DFT results

Within r2SCAN, a (010)-oriented surface of strontium metaniobate (C2/m, monoclinic) (outermost layer SrNb2O6, subsurface SrNb2O6, from the bulk band edges) is found to have an electron affinity of 2.88 eV.
Within r2SCAN, a (111)-oriented surface of AgBiFe2O8 (P1, triclinic) (outermost layer O, subsurface O and FeO, from the bulk band edges) is found to have an electron affinity of 5.52 eV.